Computed values

PBEsol on HSE06 geometries gives Mn substituting for Ti (Mn_Ti) in rutile titanium dioxide (charge -1, spin 2, about D2h symmetry, nucleus: Mn with 6 O at 1.94 to 2.09 Å, part of the defect and with the most spin) (remark: not checked against measurements) a nuclear quadrupole coupling constant of ⁵⁵Mn of -30.9 MHz. DD-PBE0 on HSE06 geometries predicts that Mn on Ga's site next to interstitial H in wurtzite GaN in P63mc (charge +1, spin 2, about Cs symmetry, nucleus: Mn with 4 N at 1.89 to 2.43 Å, 1 H at 1.94 Å and 2 Ga at 2.72 Å, part of the defect and with the most spin) (remark: not checked against measurements) has a nuclear quadrupole coupling constant of ⁵⁵Mn of -77.7 MHz.